Simulation summary

Task: estimate the LAK on r2SCAN geometries result for an O atom (bonded to 1 In and 3 Zn; 3.98 Å from the defect) at an O vacancy holding one H (charge -1; as H on metal; the missing O was bonded to 2 In, 1 Ga and 1 Zn; nearest metals In at 1.9 Å, Ga at 1.9 Å, Zn at 2.0 Å, In at 2.7 Å and Ga at 3.6 Å) in melt-quenched amorphous InGaZnO4 (quench rate 270 K/ps) (remark: such values missed their lab check; a learned potential made the glass; it may ionize in a larger cell; metals trap two of the electrons, and in HSE06 such forms are almost never as stable as charge +1).
Answer: quadrupole coupling C_Q of ¹⁷O -2.63 MHz

Q: What does ωB97X-V give for the gas-phase oxidative addition Ru(C6H6) + SiH4 → RuH(C6H6)(SiH3)?
A: The Hirshfeld charge on the Ru in the first reactant is 0.20 e.

Q: What does r2SCAN-D4/SMD//B3LYP-D4 give for the aqueous cleavage of the Ge-Ge bond of GeH2F-GeH3 (a cluster model of germanium) by HF2⁻ (3 further explicit waters, etchant at 1 mol/L, an alternative to the lowest path found, direct path with no adduct) (remark: this method missed its lab check; ωB97M-V's barriers for Ge and SiGe are far above those from measured etch rates)?
A: The Gibbs energy barrier at 25 °C (largest rise from the reactants or any minimum reached first) is 128.2 kJ/mol.

Task: estimate the r2SCAN+rVV10//rev-vdW-DF2 result for the reaction CH2C(C)CO* → CH2CC* + CO* on Ru(10-15) (remark: not checked against measurements).
Answer: reaction energy (each species adsorbed separately) -0.96 eV

Task: estimate the r2SCAN result for Sb on Al's site in wurtzite AlN (P63mc) (neutral).
Answer: displacement of Sb from the lattice site 0.09 Å

Q: What does HSE06 on r2SCAN+rVV10 geometries give for Mg+Hf co-substituted rocksalt AlN (cation-site fractions: 12.5% Mg, 12.5% Hf) (fully relaxed Al36Mg6Hf6N48 supercell, one special quasi-random structure) (remark: this method missed its lab check)?
A: The calculated band gap (counting any defect levels) is 3.11 eV.

Task: estimate the ωB97M(2) with measured sublimation enthalpies result for the reaction Rh(acac)(cod)(g) + 11/4 chd(g) → Rh(s) + 55/12 C6H6(g) + 2 CO(g) + 27/4 H2(g) (acac: acetylacetonate, chd: 1,3-cyclohexadiene, cod: 1,5-cyclooctadiene) (remark: the same calculation in ωB97M-V missed its lab check).
Answer: reaction enthalpy at 298 K 1.73 eV

Task: estimate the r2SCAN on HSE06 geometries result for the point defect Co_Si in elemental silicon-I (charge -2, spin 3/2, about Td symmetry, nucleus: Si with 1 Co at 2.31 Å and 3 Si at 2.34 to 2.35 Å, 2.31 Å from the atom with the most spin, mean of 4 alike) (remark: sensitive to the k-mesh; rough, as it's sensitive to the k-mesh; the isotropic part lacks core polarization).
Answer: isotropic ²⁹Si hyperfine coupling a -8.64 MHz and axial ²⁹Si hyperfine coupling b (A∥ = a + 2b) -2.83 MHz

Task: estimate the HSE06 on r2SCAN geometries result for an O atom (bonded to 1 In and 2 Ga; to 1 In and 3 Ga without the defect; 3.98 Å from the defect) at an O vacancy holding one H (charge +1; as H on metal; the missing O was bonded to 1 In and 2 Ga; nearest metals Ga at 1.8 Å, In at 1.9 Å, Ga at 2.2 Å, Ga at 3.6 Å and Ga at 3.7 Å) in amorphous In-Ga-Zn-O (In:Ga:Zn = 1:2:1) (remark: such values missed their lab check; a learned potential made the glass; includes a lasting rearrangement of the glass).
Answer: quadrupole coupling C_Q of ¹⁷O 5.24 MHz

Q: What does ωB97M-V//r2SCAN+rVV10 give for the reaction N-GaMe2* + NH3 → N-GaMe(NH2)* + CH4 (co-reactant's ligand exchange; following N-H* + GaMe3 → N-GaMe2* + CH4; the grafted Ga is bonded to one N and one NH2 of the surface) on GaN(10-10) surface terminated by one NH2 per top-layer Ga and one H per top-layer N (A = 0.99 nm² per surface cell) (remark: r2SCAN+rVV10 missed its lab check on barriers)?
A: The activation barrier (from the adsorbed state) is 2.22 eV, the transition-state energy (relative to the separated reactants) is 1.75 eV and the reverse barrier (from the adsorbed products) is 2.04 eV.

Task: estimate the r2SCAN-D4//PBE0-D3(BJ) result for the gas-phase reaction ZnMe(OMe) → ZnHMe + HCHO (remark: not checked against measurements).
Answer: activation enthalpy at 298 K (one step) 141.3 kJ/mol

Q: What does ωB97M-V without VV10//ωB97X-D3(BJ) give for gaseous RuMe(CO) (name: carbonyl(methyl)ruthenium) (remark: not checked against measurements)?
A: The mean static electronic polarizability is 10.2 Å³.